PBEsol gives La<sub>3</sub>KCs<sub>2</sub>Te<sub>3</sub>Se<sub>3</sub> (P1) a formation enthalpy of -1.61 eV/atom.
HSE06 predicts that Y2In3Ga3N8 (P3m1) has a formation enthalpy of -0.46 eV/atom.
HSE06 gives InAu<sub>2</sub>Pd (F-43m) a formation enthalpy of -0.35 eV/atom.
r2SCAN gives CuHfP2 (P4/nmm) a formation enthalpy of -0.76 eV/atom.
rev-vdW-DF2 predicts that Sn<sub>2</sub>Si<sub>2</sub>Ge (R3m) has a formation enthalpy of 0.13 eV/atom.
LDA gives TlYGeCl<sub>6</sub> (P312) a formation enthalpy of -1.69 eV/atom.
vdW-DF3-opt2 predicts that Ga<sub>4</sub>Ti<sub>2</sub>Y (I4/mmm) has a formation enthalpy of -0.57 eV/atom.
PBEsol predicts that ZnAuCuGeS<sub>4</sub> (I-4) has a formation enthalpy of -0.37 eV/atom.
rMS-RPBEl predicts that Ti<sub>6</sub>N<sub>2</sub>O (P-31m) has a formation enthalpy of -1.40 eV/atom.
r2SCAN predicts that Sr<sub>3</sub>S<sub>2</sub>Te (P-3m1) has a formation enthalpy of -2.30 eV/atom.
PBEsol+SOC gives SnAgCsCl<sub>6</sub> (P312) (remark: doubtful: it includes the strain energy of another functional's geometry) a formation enthalpy of -1.13 eV/atom.
r2SCAN+D3(BJ) predicts that BiSbS<sub>2</sub>Te (Cm) has a formation enthalpy of -0.34 eV/atom.
PBEsol predicts that Li3InAl2Te6 (I-4) has a formation enthalpy of -0.64 eV/atom.
PBEsol+D3(BJ) predicts that LaCu4In (Cmmm) (remark: doubtful: it includes the strain energy of another functional's geometry) has a formation enthalpy of -0.15 eV/atom.
HSE06 gives Al<sub>2</sub>PtRu (P4/mmm) a formation enthalpy of -1.16 eV/atom.
LDA gives CdPbBr<sub>2</sub>I<sub>2</sub> (C2/m) a formation enthalpy of -1.05 eV/atom.